CInTiV [P-3m1, trigonal], Sn substitutional on In, substituted fraction x = 1/8
functional: HISS
density of states within about 0.4 eV of the Fermi level: 0.346 states/eV per atom